Calculated properties

According to HSE06 on r2SCAN geometries, an O atom (bonded to 2 In, 1 Ga and 1 Zn; to 1 In, 1 Ga and 1 Zn without the defect; 2.48 Å from the defect) at interstitial H (charge -1; as H on metal; nearest metals In at 1.8 Å, Zn at 2.4 Å, Zn at 2.5 Å, In at 2.8 Å and Zn at 3.0 Å) in amorphous multicomponent oxide with In, Ga and Zn cations in a mole ratio of 2:1:3 (remark: such values missed their lab check; a learned potential made the glass; usually not the lowest form at this charge) has a ¹⁷O quadrupolar coupling constant C_Q of -5.20 MHz.
According to r2SCAN with semicore states, an O atom (bonded to 1 In, 1 Ga and 1 Zn at 1.83 to 2.03 Å) in amorphous multicomponent oxide with In, Ga and Zn cations in a mole ratio of 3:2:1 (quenched structure 7, no defects) (remark: such values missed their lab check; a learned potential made the glass) has a ¹⁷O quadrupolar coupling constant C_Q of 5.42 MHz.